Computed values

| compound | system | functional | remark | length of the shortest zirconium–bromine bond [angstrom] | longest Zr–Br bond length [angstrom] | min. Zr-O bond length (to surface) [angstrom] | longest adsorbate–surface Zr–O bond [angstrom] | vertical offset Δz from the highest non-H atom of the pre-adsorption surface [angstrom] |
|---|---|---|---|---|---|---|---|---|
| hydroxylated monoclinic ZrO2(-111), with 4.5 bridging OH per nm² | Zr atom (in Br3Zr; bonded to 3 Br, and to 3 O of the surface) of the adsorbed product of the step O-H* + ZrBr4 → O-ZrBr3* + HBr, coverage 0.75 per nm² | r2SCAN+rVV10 | the product may have lower forms | 2.57 | 2.86 | 2.00 | 2.12 | 0.8 |